compound & space group & method & formation energy [eV/atom] \\
\hline
Ga$_7$Ni$_{16}$Dy$_6$ & Fm$\bar{3}$m, no. 225 & r²SCAN & -0.54 \\